{"compound": "free-standing (001) slab of polar orthorhombic (Pca21) Hf₀.₅Zr₀.₅O₂ with 6 cation layers", "system": "[001] polar axis, layer-by-layer Hf/Zr ordering, HCl adsorption on both faces (1 per face per 26 Å²), faces assigned by as-cut polarity", "method": "r²SCAN on r²SCAN+rVV10 geometries", "remark": "not checked against measurements; the film left that phase as it relaxed, and what it became depends on the search", "slab energy in excess of the bulk crystal and free HCl at 0 K, divided by the total area of both surfaces [J m-2]": 0.316, "energy above the monoclinic bulk (space group P21/c), with HCl referenced to the free molecule at 0 K [meV per cation]": 142.4}